When BBr adsorbed on Mo(321) is calculated with rev-vdW-DF2 (remark: this method missed its lab check; some starts fell apart, so it may be short-lived), the formation energy (against BH3(g), HBr(g) and H2(g)) is -2.91 eV.
We ran RPBE//rev-vdW-DF2 on SiH₂I₂* dissociation to SiHI₂* + H* on Si-terminated PtSi(011) (cell axes ordered b < a < c) (remark: the barrier may be too low, as DFT didn't follow the whole path) and found that its energy of the transition state relative to the gas-phase reactant is 0.76 eV.
When the initial uptake of (1-ethyl-1,4-cyclohexadiene)(ethylbenzene)ruthenium with no inhibitor on bare Pt(111) vs. a-SiO₂ (4.1 OH/nm²) (precursor at 10 Pa) is calculated with transition-state theory on r²SCAN+rVV10 (no better than guessing on published processes) (remark: this method missed its lab check on sticking probabilities; first steps on ideal surfaces, not a film's selectivity; one patch of a glass that a learned potential made; the limits are for a further step that takes 1 s or no time; the reference surface relaxed to a lower form; the slab has a lower form; this approach missed its lab check on selectivity; uptake on Pt(111) may be too high; uptake on SiO2 is rough), the lower limit of log10 of the uptake rate on Pt(111) over that on SiO2 (150 °C) is 0.0, the lower limit of log10 of the uptake rate on Pt(111) over that on SiO2 (250 °C) is 0.2, the lower limit of log10 of the uptake rate on Pt(111) over that on SiO2 (350 °C) is 0.9, the upper limit of log10 of the uptake rate on Pt(111) over that on SiO2 (150 °C) is 4.4, the upper limit of log10 of the uptake rate on Pt(111) over that on SiO2 (250 °C) is 7.4 and the upper limit of log10 of the uptake rate on Pt(111) over that on SiO2 (350 °C) is 8.5.
We ran PBEsol on RP Sr₂SnO₄ (stress-free, space group P42/ncm, the ideal Ruddlesden-Popper cell's axes a ≤ b) (remark: not checked against measurements) and found that its mean bond angle at the anions that join octahedra is 169.7 degrees.
When a C atom (in C5H15N2Si; bonded to 3 H and Si) of the adsorbed product of the step N-H* + SiMe2(NMe2)2 → N-SiMe(NMe2)2* + CH4 on β-Si3N4(0001) with 6.0 NH2 and 6.0 NH per nm² (coverage 0.67 per nm²) is calculated with PBEsol ΔSCF on r²SCAN+rVV10 geometries (remark: its lab check passed, but had no case like this; the product may have lower forms), the core-level C 1s binding energy (from the vacuum level of the adsorbate-free surface, calibrated to one measured line) is 288.25 eV.
We ran HSE06 on an interstitial O2 molecule in amorphous In-Ga-Zn oxide (In:Ga:Zn = 2:1:1) (at a site beside a void where it rests at charge 0 as a triplet O2 molecule, with O bonded to no metal, and O bonded to Zn at 2.49 Å) (remark: a learned potential made the glass; not checked against measurements, and a related check on crystals missed; one site in one model; includes a lasting rearrangement of the glass) and found that its transition level below conduction band (0/-2) is 0.37 eV and its transition level below conduction band (-1/-2) is 0.34 eV.
When a surface O atom (bonded to H and 2 Zn; accepting an H bond from O, donating an H bond to O; 0.2 Å above the adsorbate-free surface's top heavy atom; one of 2 alike) beside intact adsorbed EtOH on hydroxylated wurtzite ZnO(0001) surface with 5.6 OH per nm² in bridge sites (coverage 0.92 per nm²) is calculated with r²SCAN on r²SCAN+rVV10 geometries (remark: the slab has an unscreened polarization field; at best metastable, as a reacted form is lower; a bond of the surface opens), the Bader charge of O (ground state) is -1.33 e, the Bader charge of O (with the core hole, counting its charge) is -0.83 e and the range of the initial-state O 1s shifts over the like atoms (highest less lowest) is 0.06 eV.
We ran r²SCAN+rVV10 on the etch step (*Si)3Si• + COF2(g) → (*Si)3SiF + COF(g) (the dangling bond taking F from COF2) on Si(111), with one H on each top Si atom (1.15 nm² cell) and found that its length of the new Si-F bond in the product is 1.62 Å.
We ran PBE0-D3(BJ)/SMD//B3LYP-D4 on the silicon nitride wet-etch step in which aqueous H₃O⁺ breaks the Si-N bond of the model cluster Si(NH₂)₂F-NHSiH₃ by acid hydrolysis (6 further explicit waters, etchant at 1 mol/L, an alternative to the lowest path found, associative path) (remark: this method missed its lab check; ωB97M-V's Si-N barriers are far below those from measured etch rates) and found that its Gibbs energy barrier at 25 °C (largest rise from the reactants or any minimum reached first) is 32.5 kJ/mol.
When W on Mo's site beside a vacancy of Se in free-standing monolayer 2H-MoSe2 is calculated with HSE06 (remark: such sites, shapes and spins missed their lab check), the net spin moment (charge 0) is 0.0 μB, the distance from the W atom to its nearest neighbour, Se (charge 0) is 2.48 Å, the Bader charge of the W atom (charge 0) is 1.02 e, the net spin moment (charge -1) is 1 μB, the distance from the W atom to its nearest neighbour, Se (charge -1) is 2.49 Å and the Bader charge of the W atom (charge -1) is 1.01 e.
We ran r²SCAN+rVV10 on an unsupported ultrathin film of rutile-phase TiO₂ (P42/mnm) consisting of 6 cation planes parallel to (100) (2×2 cell, with 3 HCl taken up on each face per 54 Å² cell) (remark: not checked against measurements; sensitive to the arrangement of H) and found that its magnitude of the difference between its faces' vacuum levels is 0.07 eV and its change in ionisation energy from the bare film (from the bulk band edge, mean of both faces) is 0.43 eV.
When Pca2₁ HfO₂ with 6.25% Er on cation sites, compensated by vacancies on 1.56% of O sites ((111) film at -2% biaxial strain, one quasi-random Hf30Er2O63 cell) is calculated with PBEsol (remark: not checked against measurements), the mean static permittivity (at fixed strain) is 21.2, the static permittivity normal to the film (at fixed strain) is 22.3, the mean optical permittivity is 5.08, the static permittivity along the long axis a (at fixed strain) is 18.8, the static permittivity along b (at fixed strain) is 22.7 and the static permittivity along the polar axis c (at fixed strain) is 22.2.
When the reaction MoCl5 → MoCl4* + Cl* at a full inhibitor layer of acetylacetone (enol) (bound by Hacac → C5H7O2* + H*; 2.6 per nm²) on bare C54 TiSi₂(001) surface (1.57 nm² cell) is calculated with rev-vdW-DF2//r²SCAN+rVV10 (remark: not checked against measurements; other bonds change too; the inhibitors move aside, over an unknown barrier; the slab has a lower form), the reaction energy (from the separated reactants to the adsorbed products) is -2.00 eV.
When the CoSi₂(3 1 1) surface in Fm3̄m, cubic (outer planes as cut: Co/Si/Si/Co at depths of 0.0/0.4/1.2/1.6 Å) is calculated with optB88-vdW//rev-vdW-DF2 (remark: not checked against measurements), the surface energy (at mid-range chemical potentials) is 2.33 J/m².
When the reaction Al(acac)* + F* + Hacac(g) → Al(acac)2* + HF(g) at a top Al atom (originally bonded to 3 O and 3 F) on fluorinated α-Al2O3(0001), with 15.3 F per nm² (1.37 nm² cell) is calculated with r²SCAN+rVV10 (remark: not checked against measurements; a state may be metastable), the reaction energy of the ligand's uptake is 0.06 eV.
We ran r²SCAN-D4//ωB97X-D3(BJ) on the gas-phase dissociative electron attachment e⁻ + SiMe3(dmae) → SiMe2(dmae) + CH3⁻ (dmae: 2-dimethylaminoethoxo) (remark: not checked against measurements) and found that its thermochemical threshold energy at 0 K is 3.72 eV.